Simulation summary

According to r²SCAN, orthorhombic CaMoO3 (Pnma) has a largest atom-resolved magnetic moment of 0.86 μ_B, a magnetization of 0.00 T and a magnetic energy difference ΔE = E_other − E_FM (lowest-energy other order) of -90 meV per magnetic atom.

According to r²SCAN, FeAlO4 (P21/c) has a largest atom-resolved magnetic moment of 2.21 μ_B, a magnetization of 0.00 T and a magnetic energy difference ΔE = E_other − E_FM (lowest-energy other order) of -12 meV per magnetic atom.

At the r²SCAN level, trigonal Co3Ti2Zr (P-3m1) shows a largest atom-resolved magnetic moment of 1.45 μ_B, a magnetization of 0.37 T, a magnitude of the spin polarization at the Fermi level of 59 % and a magnetic energy difference ΔE = E_other − E_FM (lowest-energy other order) of 23 meV per magnetic atom.

According to r²SCAN, V3W3B8 (Pmm2) (remark: the magnetic order is undecided) has a largest atom-resolved magnetic moment of 0.34 μ_B, a magnetization of 0.00 T, a magnitude of the spin polarization at the Fermi level of 0.00 % and a magnetic energy difference ΔE = E_other − E_FM (lowest-energy other order) of -3 meV per magnetic atom.

Experimentally, Fe23B6 (Fm-3m) has a saturation magnetisation of 1.7 T (298 K). At the r²SCAN level, Cr23C6-type Fe23B6 (Fm-3m) shows a largest atom-resolved magnetic moment of 3.08 μ_B, a magnetization of 2.21 T, a magnitude of the spin polarization at the Fermi level of 37 % and a magnetic energy difference ΔE = E_other − E_FM (lowest-energy other order) of 51 meV per magnetic atom.

At the GGA-PBEsol level, monoclinic FeGe24Sc4V23 (C2) shows a largest atom-resolved magnetic moment of 1.81 μ_B, a magnetization of 0.04 T, a magnitude of the spin polarization at the Fermi level of 15 % and a magnetic energy difference ΔE = E_other − E_FM (lowest-energy other order) of 8 meV per magnetic atom.

According to r2SCAN+U, tetragonal MgMnNiO4 (P4122) has a largest atom-resolved magnetic moment of 2.61 μ_B, a magnetization of 0.16 T and a magnetic energy difference ΔE = E_other − E_FM (lowest-energy other order) of -18 meV per magnetic atom.

According to r2SCAN+U, CuCrTeO6 (P312) has a largest atom-resolved magnetic moment of 2.06 μ_B, a magnetization of 0.12 T, a magnitude of the spin polarization at the Fermi level of 100 % and a magnetic energy difference ΔE = E_other − E_FM (lowest-energy other order) of -63 meV per magnetic atom.

At the r²SCAN level, tetragonal Al2GeMn3 (P4/mmm) shows a largest atom-resolved magnetic moment of 3.36 μ_B, a magnetization of 0.00 T, a magnitude of the spin polarization at the Fermi level of 0.00 % and a magnetic energy difference ΔE = E_other − E_FM (lowest-energy other order) of -75 meV per magnetic atom.

According to r²SCAN, Hf6Co16Si7 (Fm-3m) has a largest atom-resolved magnetic moment of 1.13 μ_B, a magnetization of 0.00 T, a magnitude of the spin polarization at the Fermi level of 0.00 % and a magnetic energy difference ΔE = E_other − E_FM (lowest-energy other order) of -25 meV per magnetic atom.

At the r²SCAN level, orthorhombic Ni2Rh (Immm) shows a largest atom-resolved magnetic moment of 0.93 μ_B, a magnetization of 0.86 T, a magnitude of the spin polarization at the Fermi level of 55 % and a magnetic energy difference ΔE = E_other − E_FM (lowest-energy other order) of 84 meV per magnetic atom.

According to r2SCAN+rVV10, Co8Pt (I4/mmm) has a largest atom-resolved magnetic moment of 2.00 μ_B, a magnetization of 1.77 T, a magnitude of the spin polarization at the Fermi level of 62 % and a magnetic energy difference ΔE = E_other − E_FM (lowest-energy other order) of 215 meV per magnetic atom.